First-principles data

We ran r²SCAN+U on HfNiNa₂O₄ [P2/c, monoclinic] and found that its net spin moment is 0.00 μ_B/atom.